First-principles data

crystal; symmetry; method; absorption of a small sphere in water (400 to 700 nm) [μm²/μm³]; absorption of a small sphere in water (700 to 1350 nm) [μm²/μm³]
Sr₂PdAl₆; P3̄m1, trigonal; DFT-r2SCAN; 16; 4.5
Ba₂Au₄InSi₃; P4̄m2, tetragonal; DFT-r2SCAN; 21; 7.2
ordered Mg₀.₅Zn₂.₅Pd₂; P4/mmm, tetragonal; DFT-r2SCAN; 27; 2.9
Fe₃Rh₄Zn; Pmmm, orthorhombic; DFT-r2SCAN; 9.9; 3.5
YNi₄In₈; I4/mmm, tetragonal; DFT-r2SCAN; 13; 5.6
CuPtTe4; P2/m; r2SCAN+rVV10; 18; 3.2
ScMnPd₂; P4/mmm, tetragonal; DFT-r2SCAN; 17; 7.2
ScMo₆S₈; R3̄, rhombohedral; DFT-r2SCAN; 8.6; 2.2